Relaxed structures from a DFT study of an adlayer of CH3O on Rh(100)

They can include metastable forms and reference structures, such as a clean host or a free molecule. Learned potentials proposed many of the starting structures, and made any amorphous part.

A slab (C10H30O10Rh80), relaxed in rev-vdW-DF2 with the first 48 atoms held:
130
Lattice="10.7803 0 0 0 10.7803 0 0 0 25" pbc="T T F"
Rh 0 0 6
Rh 2.695 0 6
Rh 5.39 0 6
Rh 8.085 0 6
Rh 0 2.695 6
Rh 2.695 2.695 6
Rh 5.39 2.695 6
Rh 8.085 2.695 6
Rh 0 5.39 6
Rh 2.695 5.39 6
Rh 5.39 5.39 6
Rh 8.085 5.39 6
Rh 0 8.085 6
Rh 2.695 8.085 6
Rh 5.39 8.085 6
Rh 8.085 8.085 6
Rh 1.347 1.347 7.906
Rh 4.043 1.347 7.906
Rh 6.738 1.347 7.906
Rh 9.433 1.347 7.906
Rh 1.347 4.043 7.906
Rh 4.043 4.043 7.906
Rh 6.738 4.043 7.906
Rh 9.433 4.043 7.906
Rh 1.347 6.738 7.906
Rh 4.043 6.738 7.906
Rh 6.738 6.738 7.906
Rh 9.433 6.738 7.906
Rh 1.347 9.433 7.906
Rh 4.043 9.433 7.906
Rh 6.738 9.433 7.906
Rh 9.433 9.433 7.906
Rh 0 0 9.811
Rh 2.695 0 9.811
Rh 5.39 0 9.811
Rh 8.085 0 9.811
Rh 0 2.695 9.811
Rh 2.695 2.695 9.811
Rh 5.39 2.695 9.811
Rh 8.085 2.695 9.811
Rh 0 5.39 9.811
Rh 2.695 5.39 9.811
Rh 5.39 5.39 9.811
Rh 8.085 5.39 9.811
Rh 0 8.085 9.811
Rh 2.695 8.085 9.811
Rh 5.39 8.085 9.811
Rh 8.085 8.085 9.811
Rh 1.317 1.335 11.733
Rh 4.042 1.324 11.693
Rh 6.768 1.325 11.741
Rh 9.435 1.328 11.719
Rh 1.321 4.039 11.739
Rh 6.746 4.006 11.72
Rh 4.035 4.051 11.68
Rh 9.439 4.055 11.696
Rh 1.371 6.746 11.686
Rh 4.071 6.724 11.737
Rh 6.722 6.746 11.718
Rh 1.336 9.412 11.713
Rh 4.063 9.434 11.741
Rh 9.41 6.717 11.758
Rh 6.741 9.4 11.765
Rh 9.412 9.442 11.764
Rh 0.074 8.095 13.527
Rh 2.745 0.006 13.569
Rh 5.313 0.026 13.59
Rh 0.043 2.709 13.585
Rh 2.667 2.7 13.553
Rh 5.396 2.696 13.557
Rh 8.07 2.697 13.582
Rh 8.076 5.336 13.577
Rh 2.754 5.391 13.562
Rh 5.349 5.373 13.571
Rh 2.634 8.088 13.562
Rh 0.028 0.025 13.707
Rh 8.068 0.052 13.712
Rh 10.776 5.383 13.671
Rh 5.314 8.098 13.747
Rh 8.125 8.056 13.652
O 9.708 7.026 14.942
O 4.015 2.52 15.134
O 6.689 4.777 15.075
O 9.431 10.112 15.112
O 1.507 0.039 15.22
O 6.576 0.165 15.204
O 9.482 2.554 15.164
O 1.508 5.021 15.164
O 6.721 7.854 15.225
O 3.755 7.924 15.259
H 1.477 2.058 15.79
H 6.604 2.191 15.762
H 4.101 4.488 15.819
H 9.391 4.502 15.924
H 1.562 6.899 16.075
H 3.939 9.82 16.143
C 1.65 1.046 16.208
C 6.477 1.176 16.192
C 3.98 3.453 16.192
C 9.555 3.458 16.251
C 1.687 5.833 16.311
C 9.781 7.327 16.335
C 3.461 8.838 16.312
C 6.702 5.205 16.427
H 2.375 9.007 16.372
H 9.505 0.852 16.537
C 6.47 8.353 16.523
H 6.12 9.392 16.505
C 9.46 10.536 16.464
H 2.676 1.008 16.61
H 7.515 5.919 16.615
H 10.716 7.849 16.583
H 8.949 7.979 16.604
H 5.48 1.116 16.661
H 3.012 3.38 16.718
H 10.554 3.392 16.72
H 2.707 5.702 16.709
H 5.747 5.685 16.692
H 4.794 3.23 16.905
H 9.719 6.396 16.923
H 0.935 0.87 17.029
H 7.25 1.019 16.963
H 8.787 3.188 16.999
H 5.718 7.712 17.008
H 10.342 10.091 16.953
H 8.554 10.168 16.972
H 6.843 4.323 17.078
H 0.963 5.528 17.088
H 7.38 8.303 17.142
H 3.815 8.415 17.269

A slab (C10H30O10Rh80), relaxed in rev-vdW-DF2 with the first 48 atoms held:
130
Lattice="10.7803 0 0 0 10.7803 0 0 0 25" pbc="T T F"
Rh 0 0 6
Rh 2.695 0 6
Rh 5.39 0 6
Rh 8.085 0 6
Rh 0 2.695 6
Rh 2.695 2.695 6
Rh 5.39 2.695 6
Rh 8.085 2.695 6
Rh 0 5.39 6
Rh 2.695 5.39 6
Rh 5.39 5.39 6
Rh 8.085 5.39 6
Rh 0 8.085 6
Rh 2.695 8.085 6
Rh 5.39 8.085 6
Rh 8.085 8.085 6
Rh 1.347 1.347 7.906
Rh 4.043 1.347 7.906
Rh 6.738 1.347 7.906
Rh 9.433 1.347 7.906
Rh 1.347 4.043 7.906
Rh 4.043 4.043 7.906
Rh 6.738 4.043 7.906
Rh 9.433 4.043 7.906
Rh 1.347 6.738 7.906
Rh 4.043 6.738 7.906
Rh 6.738 6.738 7.906
Rh 9.433 6.738 7.906
Rh 1.347 9.433 7.906
Rh 4.043 9.433 7.906
Rh 6.738 9.433 7.906
Rh 9.433 9.433 7.906
Rh 0 0 9.811
Rh 2.695 0 9.811
Rh 5.39 0 9.811
Rh 8.085 0 9.811
Rh 0 2.695 9.811
Rh 2.695 2.695 9.811
Rh 5.39 2.695 9.811
Rh 8.085 2.695 9.811
Rh 0 5.39 9.811
Rh 2.695 5.39 9.811
Rh 5.39 5.39 9.811
Rh 8.085 5.39 9.811
Rh 0 8.085 9.811
Rh 2.695 8.085 9.811
Rh 5.39 8.085 9.811
Rh 8.085 8.085 9.811
Rh 1.317 1.336 11.732
Rh 4.042 1.324 11.693
Rh 6.768 1.326 11.741
Rh 9.434 1.328 11.72
Rh 1.322 4.038 11.737
Rh 6.745 4.005 11.719
Rh 4.035 4.051 11.679
Rh 9.439 4.055 11.696
Rh 1.371 6.746 11.687
Rh 4.071 6.724 11.737
Rh 6.723 6.746 11.719
Rh 1.335 9.413 11.713
Rh 4.063 9.434 11.741
Rh 9.41 6.717 11.758
Rh 6.742 9.4 11.766
Rh 9.412 9.442 11.765
Rh 0.076 8.096 13.528
Rh 2.744 0.007 13.569
Rh 5.312 0.026 13.589
Rh 0.044 2.71 13.584
Rh 2.667 2.701 13.552
Rh 5.396 2.695 13.557
Rh 8.07 2.697 13.583
Rh 8.078 5.335 13.575
Rh 2.755 5.391 13.562
Rh 5.35 5.373 13.57
Rh 2.635 8.089 13.563
Rh 0.027 0.027 13.709
Rh 8.064 0.052 13.714
Rh 10.776 5.383 13.668
Rh 5.315 8.1 13.746
Rh 8.128 8.055 13.656
O 9.711 7.049 14.95
O 4.012 2.523 15.133
O 6.692 4.766 15.072
O 9.428 10.129 15.118
O 1.507 0.04 15.221
O 6.569 0.157 15.208
O 9.485 2.565 15.164
O 1.505 5.024 15.162
O 6.722 7.837 15.22
O 3.76 7.935 15.26
H 1.479 2.059 15.789
H 6.601 2.182 15.766
H 4.101 4.49 15.821
H 9.408 4.515 15.921
H 1.579 6.904 16.067
H 3.971 9.831 16.137
C 1.65 1.047 16.208
C 6.462 1.168 16.195
C 3.977 3.455 16.192
C 9.564 3.47 16.249
C 1.68 5.837 16.309
C 9.79 7.367 16.339
C 3.476 8.857 16.308
C 6.708 5.189 16.424
H 2.392 9.043 16.362
H 9.489 0.875 16.537
C 6.483 8.323 16.525
H 6.189 9.38 16.523
C 9.45 10.559 16.468
H 2.676 1.008 16.61
H 7.53 5.893 16.615
H 10.745 7.853 16.584
H 8.987 8.058 16.595
H 5.459 1.114 16.65
H 3.007 3.384 16.714
H 10.562 3.398 16.718
H 2.691 5.688 16.724
H 5.759 5.68 16.69
H 4.787 3.229 16.908
H 9.688 6.447 16.939
H 0.935 0.873 17.028
H 7.223 1.007 16.977
H 8.794 3.206 16.998
H 5.692 7.713 16.987
H 10.331 10.12 16.963
H 8.544 10.188 16.975
H 6.839 4.304 17.073
H 0.939 5.548 17.075
H 7.381 8.207 17.153
H 3.819 8.432 17.267

A slab (C10H30O10Rh80), relaxed in rev-vdW-DF2 with the first 48 atoms held:
130
Lattice="10.7803 0 0 0 10.7803 0 0 0 25" pbc="T T F"
Rh 0 0 6
Rh 2.695 0 6
Rh 5.39 0 6
Rh 8.085 0 6
Rh 0 2.695 6
Rh 2.695 2.695 6
Rh 5.39 2.695 6
Rh 8.085 2.695 6
Rh 0 5.39 6
Rh 2.695 5.39 6
Rh 5.39 5.39 6
Rh 8.085 5.39 6
Rh 0 8.085 6
Rh 2.695 8.085 6
Rh 5.39 8.085 6
Rh 8.085 8.085 6
Rh 1.347 1.347 7.906
Rh 4.043 1.347 7.906
Rh 6.738 1.347 7.906
Rh 9.433 1.347 7.906
Rh 1.347 4.043 7.906
Rh 4.043 4.043 7.906
Rh 6.738 4.043 7.906
Rh 9.433 4.043 7.906
Rh 1.347 6.738 7.906
Rh 4.043 6.738 7.906
Rh 6.738 6.738 7.906
Rh 9.433 6.738 7.906
Rh 1.347 9.433 7.906
Rh 4.043 9.433 7.906
Rh 6.738 9.433 7.906
Rh 9.433 9.433 7.906
Rh 0 0 9.811
Rh 2.695 0 9.811
Rh 5.39 0 9.811
Rh 8.085 0 9.811
Rh 0 2.695 9.811
Rh 2.695 2.695 9.811
Rh 5.39 2.695 9.811
Rh 8.085 2.695 9.811
Rh 0 5.39 9.811
Rh 2.695 5.39 9.811
Rh 5.39 5.39 9.811
Rh 8.085 5.39 9.811
Rh 0 8.085 9.811
Rh 2.695 8.085 9.811
Rh 5.39 8.085 9.811
Rh 8.085 8.085 9.811
Rh 1.347 1.361 11.726
Rh 6.736 1.365 11.706
Rh 9.395 1.356 11.722
Rh 4.048 4.05 11.748
Rh 9.425 4.022 11.701
Rh 6.756 4.071 11.74
Rh 1.328 6.723 11.741
Rh 3.999 6.742 11.742
Rh 6.771 6.736 11.716
Rh 9.441 6.743 11.674
Rh 1.381 9.435 11.743
Rh 6.733 9.396 11.708
Rh 9.418 9.464 11.682
Rh 4.039 1.345 11.788
Rh 1.35 4.028 11.78
Rh 4.061 9.423 11.753
Rh 10.762 -0.001 13.495
Rh 0.018 5.388 13.549
Rh 10.778 8.11 13.526
Rh 0.031 2.65 13.585
Rh 5.377 2.698 13.558
Rh 5.411 5.384 13.573
Rh 8.034 5.413 13.558
Rh 5.434 8.111 13.601
Rh 8.081 8.12 13.584
Rh 5.393 10.752 13.583
Rh 8.131 10.763 13.579
Rh 2.7 2.681 13.701
Rh 2.672 5.388 13.698
Rh 2.678 8.097 13.69
Rh 2.7 10.769 13.693
Rh 8.056 2.666 13.757
O 9.41 5.423 15.044
O 6.77 0.108 15.143
O 9.561 2.744 15.199
O 6.517 3.082 15.226
O 2.684 6.737 15.25
O 5.352 6.715 15.159
O 9.522 8.081 15.163
O 2.975 1.334 15.27
O 2.522 4.057 15.272
O 2.354 9.416 15.261
H 0.667 7.028 15.746
H 4.545 4.182 15.779
H 9.589 10.059 15.809
H 1.145 0.654 16.024
H 7.256 6.819 16.027
H 6.933 8.999 16.008
C 3.553 4.145 16.25
C 1.617 6.696 16.188
C 9.79 9.03 16.172
H 9.114 1.025 16.293
C 1.966 1.346 16.277
C 6.208 6.574 16.275
H 3.917 8.468 16.275
C 3.304 9.381 16.328
C 6.767 10.053 16.281
H 3.959 10.262 16.276
H 5.267 1.904 16.418
C 9.484 2.055 16.423
H 1.559 2.363 16.377
C 9.395 5.279 16.442
C 6.214 2.466 16.473
H 1.483 5.662 16.54
H 0.073 8.978 16.466
H 6.168 5.532 16.637
H 7.002 1.775 16.782
H 10.264 4.686 16.771
H 8.476 4.758 16.755
H 3.42 5.062 16.845
H 5.804 10.144 16.809
H 10.472 2.022 16.903
H 3.494 3.27 16.915
H 9.429 6.273 16.925
H 1.876 7.338 17.047
H 7.562 10.377 16.975
H 8.806 2.599 17.101
H 5.858 7.243 17.085
H 9.159 8.819 17.056
H 2.418 1.036 17.238
H 6.119 3.261 17.239
H 2.751 9.4 17.285

A slab (C12H36O12Rh80), relaxed in rev-vdW-DF2 with the first 48 atoms held:
140
Lattice="10.7803 0 0 0 10.7803 0 0 0 25" pbc="T T F"
Rh 0 0 6
Rh 2.695 0 6
Rh 5.39 0 6
Rh 8.085 0 6
Rh 0 2.695 6
Rh 2.695 2.695 6
Rh 5.39 2.695 6
Rh 8.085 2.695 6
Rh 0 5.39 6
Rh 2.695 5.39 6
Rh 5.39 5.39 6
Rh 8.085 5.39 6
Rh 0 8.085 6
Rh 2.695 8.085 6
Rh 5.39 8.085 6
Rh 8.085 8.085 6
Rh 1.347 1.347 7.906
Rh 4.043 1.347 7.906
Rh 6.738 1.347 7.906
Rh 9.433 1.347 7.906
Rh 1.347 4.043 7.906
Rh 4.043 4.043 7.906
Rh 6.738 4.043 7.906
Rh 9.433 4.043 7.906
Rh 1.347 6.738 7.906
Rh 4.043 6.738 7.906
Rh 6.738 6.738 7.906
Rh 9.433 6.738 7.906
Rh 1.347 9.433 7.906
Rh 4.043 9.433 7.906
Rh 6.738 9.433 7.906
Rh 9.433 9.433 7.906
Rh 0 0 9.811
Rh 2.695 0 9.811
Rh 5.39 0 9.811
Rh 8.085 0 9.811
Rh 0 2.695 9.811
Rh 2.695 2.695 9.811
Rh 5.39 2.695 9.811
Rh 8.085 2.695 9.811
Rh 0 5.39 9.811
Rh 2.695 5.39 9.811
Rh 5.39 5.39 9.811
Rh 8.085 5.39 9.811
Rh 0 8.085 9.811
Rh 2.695 8.085 9.811
Rh 5.39 8.085 9.811
Rh 8.085 8.085 9.811
Rh 9.411 1.31 11.749
Rh 1.351 1.365 11.737
Rh 1.38 4.025 11.699
Rh 4.046 4.041 11.709
Rh 6.706 4.037 11.709
Rh 9.428 4.037 11.69
Rh 1.344 6.739 11.709
Rh 6.742 6.744 11.689
Rh 9.465 6.743 11.709
Rh 4.01 6.755 11.699
Rh 4.039 9.415 11.736
Rh 6.759 9.47 11.749
Rh 4.072 1.319 11.751
Rh 6.744 1.383 11.766
Rh 9.426 9.397 11.766
Rh 1.318 9.461 11.751
Rh 0.038 2.699 13.547
Rh 5.444 5.416 13.524
Rh 8.085 5.39 13.464
Rh 10.726 5.364 13.526
Rh 5.352 8.081 13.547
Rh 2.601 2.706 13.567
Rh 2.79 8.073 13.567
Rh 2.695 0 13.654
Rh 8.085 0 13.7
Rh 10.752 0.013 13.68
Rh 5.373 2.747 13.691
Rh 8.154 2.759 13.668
Rh 2.696 5.389 13.658
Rh 0.017 8.033 13.691
Rh 8.017 8.021 13.668
Rh 5.418 10.766 13.682
O 3.876 2.707 15.139
O 9.595 3.349 15.141
O 4.156 5.324 15.142
O 1.236 5.457 15.142
O 6.576 7.436 15.141
O 1.516 8.073 15.138
O 4.046 0.134 15.21
O 9.432 0.408 15.246
O 6.779 2.822 15.204
O 9.392 7.962 15.205
O 6.739 10.375 15.247
O 1.344 10.646 15.21
H 1.129 1.846 15.752
H 4.233 8.931 15.75
H 1.224 3.533 15.899
H 4.175 7.247 15.901
H 5.898 4.52 15.99
H 7.666 4.542 15.964
H 8.51 6.239 15.963
H 10.278 6.269 15.997
C 6.786 3.9 16.127
C 9.386 6.885 16.128
C 1.428 0.88 16.186
C 1.253 4.577 16.233
C 4.138 6.203 16.234
C 3.962 9.903 16.189
C 6.679 0.368 16.437
H 5.774 0.979 16.449
H 10.398 9.807 16.45
C 9.494 10.418 16.438
H 2.46 0.962 16.53
H 7.528 1.047 16.513
C 3.921 2.828 16.535
C 9.511 2.949 16.497
C 6.657 7.837 16.497
C 1.472 7.954 16.535
H 8.645 9.739 16.516
H 2.934 9.843 16.555
H 8.686 2.249 16.657
H 7.482 8.537 16.657
H 10.433 2.465 16.839
H 2.159 4.729 16.833
H 3.228 6.056 16.829
H 5.733 8.319 16.836
H 4.36 3.781 16.855
H 0.384 4.777 16.882
H 5.003 5.999 16.887
H 1.045 6.997 16.857
H 0.79 0.631 17.047
H 4.503 2.004 16.981
H 2.908 2.78 16.955
H 2.484 8.016 16.953
H 0.88 8.771 16.979
H 4.62 10.141 17.038
H 9.335 3.839 17.129
H 6.832 6.947 17.129
H 6.809 3.498 17.158
H 9.356 7.288 17.159
H 9.489 0.323 17.305
H 6.684 10.464 17.306

A slab (C12H36O12Rh80), relaxed in rev-vdW-DF2 with the first 48 atoms held:
140
Lattice="10.7803 0 0 0 10.7803 0 0 0 25" pbc="T T F"
Rh 0 0 6
Rh 2.695 0 6
Rh 5.39 0 6
Rh 8.085 0 6
Rh 0 2.695 6
Rh 2.695 2.695 6
Rh 5.39 2.695 6
Rh 8.085 2.695 6
Rh 0 5.39 6
Rh 2.695 5.39 6
Rh 5.39 5.39 6
Rh 8.085 5.39 6
Rh 0 8.085 6
Rh 2.695 8.085 6
Rh 5.39 8.085 6
Rh 8.085 8.085 6
Rh 1.347 1.347 7.906
Rh 4.043 1.347 7.906
Rh 6.738 1.347 7.906
Rh 9.433 1.347 7.906
Rh 1.347 4.043 7.906
Rh 4.043 4.043 7.906
Rh 6.738 4.043 7.906
Rh 9.433 4.043 7.906
Rh 1.347 6.738 7.906
Rh 4.043 6.738 7.906
Rh 6.738 6.738 7.906
Rh 9.433 6.738 7.906
Rh 1.347 9.433 7.906
Rh 4.043 9.433 7.906
Rh 6.738 9.433 7.906
Rh 9.433 9.433 7.906
Rh 0 0 9.811
Rh 2.695 0 9.811
Rh 5.39 0 9.811
Rh 8.085 0 9.811
Rh 0 2.695 9.811
Rh 2.695 2.695 9.811
Rh 5.39 2.695 9.811
Rh 8.085 2.695 9.811
Rh 0 5.39 9.811
Rh 2.695 5.39 9.811
Rh 5.39 5.39 9.811
Rh 8.085 5.39 9.811
Rh 0 8.085 9.811
Rh 2.695 8.085 9.811
Rh 5.39 8.085 9.811
Rh 8.085 8.085 9.811
Rh 4.034 1.339 11.692
Rh 9.432 1.331 11.709
Rh 1.375 4.017 11.726
Rh 6.708 4.017 11.732
Rh 4.031 4.064 11.699
Rh 9.445 4.062 11.676
Rh 1.345 6.738 11.71
Rh 4.051 6.729 11.743
Rh 6.75 6.737 11.707
Rh 9.436 6.741 11.746
Rh 1.307 9.434 11.717
Rh 4.049 9.428 11.744
Rh 6.774 9.434 11.708
Rh 1.357 1.33 11.769
Rh 6.72 1.331 11.761
Rh 9.424 9.423 11.791
Rh 2.777 8.075 13.534
Rh 5.363 8.084 13.547
Rh 5.333 0.033 13.649
Rh 0.035 2.736 13.575
Rh 2.658 2.72 13.606
Rh 5.381 2.709 13.579
Rh 8.07 2.719 13.552
Rh 8.148 5.381 13.558
Rh 10.714 5.351 13.566
Rh 0.04 0.016 13.668
Rh 2.738 0.032 13.663
Rh 8.019 0.011 13.658
Rh 2.668 5.378 13.656
Rh 5.466 5.38 13.662
Rh 8.028 8.049 13.703
Rh 0.014 8.05 13.682
O 9.429 2.576 15.128
O 6.899 4.702 15.12
O 1.508 8.105 15.108
O 4.049 9.976 15.096
O 9.408 10.743 15.12
O 1.374 0.04 15.227
O 6.676 0.237 15.208
O 4.023 2.501 15.217
O 1.216 5.48 15.175
O 4.063 5.492 15.166
O 6.578 7.708 15.2
O 9.431 8.096 15.217
H 6.492 2.269 15.678
H 4.101 7.498 15.746
H 1.124 3.564 15.971
C 6.798 1.302 16.123
H 0.3 1.554 16.137
H 2.059 1.794 16.06
H 9.434 4.432 16.06
C 3.906 6.488 16.148
H 8.553 6.484 16.149
H 10.329 6.461 16.113
C 1.27 1.054 16.209
C 9.45 7.104 16.224
C 9.325 3.36 16.287
C 1.286 4.607 16.277
H 6.649 9.457 16.323
H 4.072 0.797 16.409
H 7.838 1.39 16.438
C 6.561 8.375 16.45
C 4.026 10.489 16.422
C 4.078 3.014 16.535
H 4.13 4.103 16.541
C 6.757 5.071 16.482
H 2.879 6.451 16.512
C 1.5 8.261 16.499
C 9.381 10.475 16.499
H 6.362 6.081 16.578
H 8.348 3.191 16.757
H 2.267 4.686 16.758
H 0.918 9.142 16.793
H 10.18 9.779 16.772
H 8.428 10.012 16.776
H 2.524 8.411 16.863
H 3.098 10.179 16.915
H 6.182 1.08 17.011
H 10.099 3.058 17.015
H 6.084 4.36 16.982
H 0.526 4.9 17.023
H 7.721 5.037 17.008
H 4.573 6.284 17.002
H 1.091 7.37 17.005
H 5.614 8.15 16.966
H 4.876 10.089 16.989
H 9.511 0.623 17.085
H 4.957 2.61 17.059
H 3.192 2.695 17.113
H 7.378 8.001 17.087
H 1.373 0.6 17.214
H 9.478 7.595 17.217

A slab (C12H36O12Rh80), relaxed in rev-vdW-DF2 with the first 48 atoms held:
140
Lattice="10.7803 0 0 0 10.7803 0 0 0 25" pbc="T T F"
Rh 0 0 6
Rh 2.695 0 6
Rh 5.39 0 6
Rh 8.085 0 6
Rh 0 2.695 6
Rh 2.695 2.695 6
Rh 5.39 2.695 6
Rh 8.085 2.695 6
Rh 0 5.39 6
Rh 2.695 5.39 6
Rh 5.39 5.39 6
Rh 8.085 5.39 6
Rh 0 8.085 6
Rh 2.695 8.085 6
Rh 5.39 8.085 6
Rh 8.085 8.085 6
Rh 1.347 1.347 7.906
Rh 4.043 1.347 7.906
Rh 6.738 1.347 7.906
Rh 9.433 1.347 7.906
Rh 1.347 4.043 7.906
Rh 4.043 4.043 7.906
Rh 6.738 4.043 7.906
Rh 9.433 4.043 7.906
Rh 1.347 6.738 7.906
Rh 4.043 6.738 7.906
Rh 6.738 6.738 7.906
Rh 9.433 6.738 7.906
Rh 1.347 9.433 7.906
Rh 4.043 9.433 7.906
Rh 6.738 9.433 7.906
Rh 9.433 9.433 7.906
Rh 0 0 9.811
Rh 2.695 0 9.811
Rh 5.39 0 9.811
Rh 8.085 0 9.811
Rh 0 2.695 9.811
Rh 2.695 2.695 9.811
Rh 5.39 2.695 9.811
Rh 8.085 2.695 9.811
Rh 0 5.39 9.811
Rh 2.695 5.39 9.811
Rh 5.39 5.39 9.811
Rh 8.085 5.39 9.811
Rh 0 8.085 9.811
Rh 2.695 8.085 9.811
Rh 5.39 8.085 9.811
Rh 8.085 8.085 9.811
Rh 4.042 1.326 11.732
Rh 1.319 1.378 11.742
Rh 6.764 1.379 11.743
Rh 4.043 4.014 11.715
Rh 9.432 4.012 11.722
Rh 1.345 4.071 11.743
Rh 6.74 4.07 11.745
Rh 1.379 6.72 11.715
Rh 6.708 6.721 11.714
Rh 4.043 6.766 11.721
Rh 9.433 6.763 11.683
Rh 1.346 9.433 11.708
Rh 4.042 9.445 11.739
Rh 6.74 9.434 11.708
Rh 9.434 9.454 11.735
Rh 9.431 1.32 11.751
Rh 8.154 8.066 13.534
Rh 10.718 8.063 13.535
Rh 2.682 2.701 13.645
Rh 0.002 5.415 13.573
Rh 2.636 5.399 13.586
Rh 5.455 5.401 13.581
Rh 8.084 5.42 13.575
Rh 2.773 10.775 13.559
Rh 5.308 10.777 13.559
Rh 5.392 2.7 13.653
Rh 8.101 2.716 13.674
Rh 10.752 2.71 13.663
Rh 2.664 8.072 13.676
Rh 5.425 8.076 13.674
Rh 0.04 10.739 13.687
Rh 8.045 10.744 13.687
O 6.549 0.007 15.144
O 4.06 5.413 15.082
O 1.53 10.772 15.149
O 1.334 2.572 15.203
O 6.731 2.579 15.214
O 4.029 2.862 15.189
O 9.428 3.12 15.229
O 9.428 5.941 15.161
O 4.044 7.989 15.203
O 1.19 8.162 15.163
O 6.899 8.196 15.156
O 9.433 10.752 15.194
H 7.034 4.558 15.723
H 3.981 0.904 15.833
H 0.773 4.471 15.777
H 4.045 9.97 15.782
H 1.278 6.223 15.912
H 6.958 6.28 15.949
C 1.365 3.623 16.146
H 8.533 9.149 16.128
H 10.302 9.119 16.117
C 4.002 1.926 16.235
C 6.669 3.617 16.166
C 1.173 7.266 16.245
C 4.029 8.96 16.215
C 9.428 9.768 16.215
H 2.39 3.964 16.289
C 6.907 7.332 16.259
C 9.439 2.379 16.435
H 8.553 1.745 16.511
H 10.313 1.727 16.483
H 5.635 3.773 16.477
C 4.095 5.524 16.482
C 9.397 5.603 16.532
C 1.496 10.749 16.548
C 6.568 10.768 16.544
H 8.531 4.986 16.79
H 5.082 5.861 16.816
H 3.353 6.245 16.841
H 0.229 7.383 16.793
H 3.127 8.846 16.829
H 5.561 0.163 16.94
H 0.846 0.766 16.939
H 7.218 0.782 16.94
H 3.11 2.095 16.856
H 4.893 2.051 16.867
H 10.294 5.061 16.851
H 1.989 7.504 16.945
H 6.006 7.486 16.867
H 7.776 7.562 16.896
H 4.902 8.838 16.871
H 1.142 9.782 16.932
H 6.912 9.8 16.937
H 2.499 0.139 16.958
H 3.902 4.552 16.97
H 0.962 3.266 17.111
H 7.269 3.347 17.051
H 9.342 6.525 17.138
H 9.443 10.273 17.2
H 9.462 3.085 17.285

A slab (C12H36O12Rh80), relaxed in rev-vdW-DF2 with the first 48 atoms held:
140
Lattice="10.7803 0 0 0 10.7803 0 0 0 25" pbc="T T F"
Rh 0 0 6
Rh 2.695 0 6
Rh 5.39 0 6
Rh 8.085 0 6
Rh 0 2.695 6
Rh 2.695 2.695 6
Rh 5.39 2.695 6
Rh 8.085 2.695 6
Rh 0 5.39 6
Rh 2.695 5.39 6
Rh 5.39 5.39 6
Rh 8.085 5.39 6
Rh 0 8.085 6
Rh 2.695 8.085 6
Rh 5.39 8.085 6
Rh 8.085 8.085 6
Rh 1.347 1.347 7.906
Rh 4.043 1.347 7.906
Rh 6.738 1.347 7.906
Rh 9.433 1.347 7.906
Rh 1.347 4.043 7.906
Rh 4.043 4.043 7.906
Rh 6.738 4.043 7.906
Rh 9.433 4.043 7.906
Rh 1.347 6.738 7.906
Rh 4.043 6.738 7.906
Rh 6.738 6.738 7.906
Rh 9.433 6.738 7.906
Rh 1.347 9.433 7.906
Rh 4.043 9.433 7.906
Rh 6.738 9.433 7.906
Rh 9.433 9.433 7.906
Rh 0 0 9.811
Rh 2.695 0 9.811
Rh 5.39 0 9.811
Rh 8.085 0 9.811
Rh 0 2.695 9.811
Rh 2.695 2.695 9.811
Rh 5.39 2.695 9.811
Rh 8.085 2.695 9.811
Rh 0 5.39 9.811
Rh 2.695 5.39 9.811
Rh 5.39 5.39 9.811
Rh 8.085 5.39 9.811
Rh 0 8.085 9.811
Rh 2.695 8.085 9.811
Rh 5.39 8.085 9.811
Rh 8.085 8.085 9.811
Rh 4.015 1.337 11.693
Rh 9.461 1.341 11.689
Rh 6.748 1.364 11.736
Rh 1.385 4.026 11.709
Rh 6.711 4.032 11.71
Rh 9.416 4.063 11.699
Rh 1.353 6.737 11.712
Rh 6.729 6.74 11.705
Rh 4.044 6.753 11.748
Rh 9.429 6.774 11.745
Rh 4.039 9.431 11.743
Rh 6.765 9.437 11.721
Rh 1.319 9.45 11.748
Rh 1.343 1.359 11.751
Rh 4.069 4.053 11.757
Rh 9.432 9.434 11.762
Rh 8.155 5.391 13.53
Rh 10.722 5.376 13.529
Rh 0.022 2.71 13.567
Rh 2.605 2.697 13.586
Rh 5.43 2.711 13.619
Rh 8.129 2.742 13.601
Rh 2.796 8.073 13.573
Rh 5.354 8.069 13.585
Rh 5.423 10.747 13.576
Rh 8.053 10.772 13.586
Rh 2.692 0.004 13.659
Rh 10.74 0.025 13.687
Rh 2.654 5.382 13.681
Rh 5.424 5.399 13.667
Rh 0.031 8.051 13.69
Rh 8 8.054 13.696
O 6.684 1.271 14.849
O 3.965 2.656 15.095
O 9.524 3.284 15.146
O 1.525 8.111 15.139
O 4.098 0.055 15.169
O 9.326 0.26 15.216
O 4.046 5.252 15.194
O 1.173 5.499 15.178
O 6.901 5.521 15.154
O 9.404 7.994 15.178
O 1.334 10.69 15.21
O 6.555 8.569 15.254
H 1.143 1.894 15.733
H 6.987 3.555 15.839
H 4.044 8.882 15.826
H 4.246 7.192 15.87
H 1.276 3.59 15.981
H 10.157 6.273 16.038
C 1.367 0.916 16.189
C 6.952 4.591 16.208
C 4.023 6.183 16.242
C 9.397 7.037 16.22
C 4.001 9.908 16.215
C 6.525 1.036 16.252
C 1.104 4.632 16.279
H 8.424 6.55 16.265
C 9.333 10.334 16.44
H 6.888 0.031 16.492
H 5.469 1.105 16.502
C 9.477 2.793 16.471
C 3.973 2.871 16.483
C 1.477 8.065 16.538
H 8.481 9.654 16.499
H 10.242 9.738 16.549
H 2.365 0.974 16.634
H 8.79 1.955 16.558
H 6.624 6.965 16.593
C 6.536 8.054 16.57
H 0.113 4.71 16.749
H 3.034 6.189 16.708
H 7.074 1.782 16.84
H 10.459 2.455 16.814
H 4.931 3.293 16.803
H 3.181 3.56 16.791
H 7.849 4.79 16.813
H 3.053 10.041 16.75
H 6.079 4.715 16.865
H 1.009 7.14 16.898
H 0.925 8.93 16.939
H 4.822 10.072 16.928
H 0.644 0.682 16.986
H 3.833 1.92 17.027
H 1.847 4.92 17.042
H 4.76 5.908 17.016
H 2.491 8.11 16.956
H 5.599 8.325 17.076
H 9.156 3.595 17.157
H 9.592 7.547 17.183
H 7.359 8.489 17.161
H 9.273 0.275 17.278
